Calculated properties

With PET-OMat-S (machine-learned potential), we obtain for a neutral In-on-P antisite in In4PAs2Sb (P-42m) (32-atom cell, from the pure elements) a formation energy of 1.53 eV.
With PET-OMat-S (machine-learned potential), we obtain for a neutral vacant palladium site (VPd) (site 1 of 4) in Pd9Ti2Mg (No. 123) (relative to the pure elements, supercell of 48 atoms) a formation energy of 1.59 eV.
With HSE06 hybrid DFT, we obtain for a neutral vacant silver site (VAg) in AgPdSr2 (No. 11) (relative to the pure elements, supercell of 32 atoms) (remark: doubtful: it includes the strain energy of another functional's geometry) a formation energy of 0.52 eV.
With r²SCAN+rVV10, we obtain for a neutral vacant sulfur site (VS) in gallium(II) sulfide (No. 58) (64-atom cell, S-rich growth conditions) (remark: doubtful: it relaxed to a cell whose proportions differ from the given one's by over 8%) a formation energy of 3.07 eV.
Calculations on a neutral palladium-on-zirconium antisite (PdZr) (site 2 of 2) in PdZrAs (No. 194) (relative to the pure elements, supercell of 36 atoms) with HSE06 hybrid DFT (remark: doubtful: it includes the strain energy of another functional's geometry) yield a formation energy of 2.29 eV.
Calculations on a neutral vacant gold site (VAu) (next to 8 Ag and 4 Au) in In2Ag4Au5 (No. 55) (relative to the pure elements, supercell of 44 atoms) with r2SCAN meta-GGA yield a formation energy of 0.66 eV.
Calculations on the neutral scandium self-interstitial (Sc_i) in Ga5Cu6Sc3 (No. 12) (relative to the pure elements, supercell of 28 atoms) with DFT (PBEsol) yield a formation energy of 0.74 eV.
With r2SCAN meta-GGA, we obtain for a neutral oxygen interstitial defect (O_i) in Hg10SSeTe8 (No. 1) (relative to the pure elements, supercell of 40 atoms) a formation energy of -0.57 eV.
With DFT-LDA, we obtain for a neutral tin-on-sulfur antisite (SnS) in Sn2CuSeS3 (No. 166) (relative to the pure elements, supercell of 28 atoms) a formation energy of 1.59 eV.
Calculations on a neutral germanium-on-silicon antisite (GeSi) (site 3 of 3) in SnGe12Si3 (No. 6) (relative to the pure elements, supercell of 32 atoms) with r2SCAN meta-GGA yield a formation energy of -0.03 eV.
With OFR2, we obtain for a neutral vacant aluminum site (VAl) (5-fold site) in Al3InPd4La2 (No. 21) (relative to the pure elements, supercell of 30 atoms) (remark: doubtful: it includes the strain energy of another functional's geometry) a formation energy of 2.06 eV.
With DFT (PBEsol), we obtain for a neutral vacant gallium site (VGa) in GaIn4Mg5 (No. 123) (relative to the pure elements, supercell of 40 atoms) (remark: doubtful) a formation energy of 0.78 eV.
With r²SCAN+D3(BJ), we obtain for the neutral arsenic self-interstitial (As_i) in Ga6P2As3Sb (No. 25) (relative to the pure elements, supercell of 24 atoms) a formation energy of 3.29 eV.
Calculations on a neutral yttrium-on-indium antisite (YIn) (site 2 of 2) in In6YLa (No. 187) (relative to the pure elements, supercell of 24 atoms) with OFR2 (remark: doubtful: it includes the strain energy of another functional's geometry) yield a formation energy of 0.04 eV.
With mBEEF, we obtain for a neutral Mg-on-In antisite (site 1 of 2) in Mg7In4Sn (P-3m1) (48-atom cell, from the pure elements) (remark: doubtful: it includes the strain energy of another functional's geometry) a formation energy of 0.22 eV.
With DFT (PBEsol), we obtain for a neutral vacant cesium site (VCs) in PdCs2I2Br4 (No. 139) (relative to the pure elements, supercell of 36 atoms) a formation energy of 4.16 eV.
Calculations on a neutral vacant zinc site (VZn) (13-fold site) in Zn4PdHf (No. 123) (relative to the pure elements, supercell of 24 atoms) with BEEF-vdW (remark: doubtful: it includes the strain energy of another functional's geometry) yield a formation energy of 1.03 eV.
Calculations on a neutral vacant gallium site (VGa) (site 1 of 3) in Ga8NiMg2 (No. 123) (relative to the pure elements, supercell of 33 atoms) with DFT (PBEsol) yield a formation energy of 0.19 eV.
With mBEEF, we obtain for the neutral antimony self-interstitial (Sb_i) in ScYSb2 (No. 164) (relative to the pure elements, supercell of 36 atoms) (remark: doubtful: it includes the strain energy of another functional's geometry) a formation energy of 2.20 eV.
Calculations on a neutral Mg vacancy (site 2 of 2) in CaMg6Y (P-6m2) (48-atom cell, from the pure elements) with HSE06 hybrid DFT (remark: doubtful: it includes the strain energy of another functional's geometry) yield a formation energy of 1.00 eV.
Calculations on a neutral vacant selenium site (VSe) (site 3 of 3) in PtTaSSe3 (No. 156) (relative to the pure elements, supercell of 24 atoms) with r²SCAN+rVV10 yield a formation energy of 1.94 eV.
With r2SCAN meta-GGA, we obtain for a neutral Fe vacancy in Mn3FeSi4 (R3) (32-atom cell, from the pure elements) a formation energy of 1.48 eV.
Calculations on the neutral platinum self-interstitial (Pt_i) in Au13Pt2 (No. 2) (30-atom cell, Pt-rich growth conditions) with HSE06 hybrid DFT (remark: doubtful: it includes the strain energy of another functional's geometry) yield a formation energy of 4.02 eV.
With AM05, we obtain for a neutral Ca vacancy in CaMg2Cu4 (I4/mmm) (28-atom cell, from the pure elements) (remark: doubtful: it includes the strain energy of another functional's geometry) a formation energy of 3.45 eV.